Simulation summary

LiNi$_2$Be (No. 225) by PBEsol -> minimum eigenvalue of the electron-phonon resistivity tensor ρ$_e$-ph at 300 K 4.79 micro-ohm cm, resistivity anisotropy ρ$_{max}$/ρ$_{min}$ 1.00, phonon-limited electrical resistivity at 77 K from the Ziman formula 0.56 micro-ohm cm, temperature coefficient of the phonon-limited resistivity at 300 K 0.41 % per K, electron mean free time in the Drude model at 300 K 30.1 fs, DFT-PBEsol intraband plasma frequency 5.82 eV
C15 LuFe$_2$ by PBEsol -> minimum eigenvalue of the electron-phonon resistivity tensor ρ$_e$-ph at 300 K 21.35 micro-ohm cm, average phonon-limited current spin polarization -9 %, magnitude of the mean spin polarization P of the phonon-limited conductivity 9 %, phonon-limited current spin polarization P, maximized over direction 9 %
LiAgB2 (R3m) by PBEsol -> minimum eigenvalue of the electron-phonon resistivity tensor ρ$_e$-ph at 300 K 14.98 micro-ohm cm, resistivity anisotropy ρ$_{max}$/ρ$_{min}$ 2.06, phonon-limited electrical resistivity at 77 K from the Ziman formula 1.29 micro-ohm cm, temperature coefficient of the phonon-limited resistivity at 300 K 0.51 % per K, electron mean free time in the Drude model at 300 K 10.5 fs, DFT-PBEsol intraband plasma frequency 5.08 eV
SrPd$_2$As$_2$ (No. 139) by PBEsol -> minimum eigenvalue of the electron-phonon resistivity tensor ρ$_e$-ph at 300 K 17.85 micro-ohm cm, resistivity anisotropy ρ$_{max}$/ρ$_{min}$ 2.27, phonon-limited electrical resistivity at 77 K from the Ziman formula 6.07 micro-ohm cm, temperature coefficient of the phonon-limited resistivity at 300 K 0.34 % per K, electron mean free time in the Drude model at 300 K 7.2 fs, DFT-PBEsol intraband plasma frequency 4.88 eV
Zr4InC3 (R-3m) by PBEsol -> minimum eigenvalue of the electron-phonon resistivity tensor ρ$_e$-ph at 300 K 16.81 micro-ohm cm, resistivity anisotropy ρ$_{max}$/ρ$_{min}$ 1.86, phonon-limited electrical resistivity at 77 K from the Ziman formula 2.25 micro-ohm cm, temperature coefficient of the phonon-limited resistivity at 300 K 0.43 % per K, electron mean free time in the Drude model at 300 K 24.1 fs, DFT-PBEsol intraband plasma frequency 3.19 eV
YNi2Si2 (I4/mmm) by r2SCAN -> minimum eigenvalue of the electron-phonon resistivity tensor ρ$_e$-ph at 300 K 11.84 micro-ohm cm, resistivity anisotropy ρ$_{max}$/ρ$_{min}$ 1.77, ρ$_{ph}$(77 K) from Ziman's formula with r2SCAN 2.25 micro-ohm cm, r2SCAN relative temperature coefficient of the electron-phonon resistivity, d(ln ρ)/dT, at 300 K 0.38 % per K, Drude mean free time of electrons at 300 K from the r2SCAN functional 11.3 fs, Drude plasma frequency calculated with r2SCAN 5.09 eV
RuB (No. 187) by PBEsol -> minimum eigenvalue of the electron-phonon resistivity tensor ρ$_e$-ph at 300 K 4.76 micro-ohm cm, resistivity anisotropy ρ$_{max}$/ρ$_{min}$ 3.65, phonon-limited electrical resistivity at 77 K from the Ziman formula 0.41 micro-ohm cm, temperature coefficient of the phonon-limited resistivity at 300 K 0.443 % per K, electron mean free time in the Drude model at 300 K 22.5 fs, DFT-PBEsol intraband plasma frequency 5.89 eV
NaTl-type LiZn (Fd-3m) by PBEsol -> minimum eigenvalue of the electron-phonon resistivity tensor ρ$_e$-ph at 300 K 7.25 micro-ohm cm, resistivity anisotropy ρ$_{max}$/ρ$_{min}$ 1.00, phonon-limited electrical resistivity at 77 K from the Ziman formula 1.05 micro-ohm cm, temperature coefficient of the phonon-limited resistivity at 300 K 0.38 % per K, electron mean free time in the Drude model at 300 K 10.7 fs, DFT-PBEsol intraband plasma frequency 7.94 eV